{"formula": "Fe5GeSi2", "sg": "Cmcm", "xc": "r2SCAN", "compression modulus [GPa]": 163}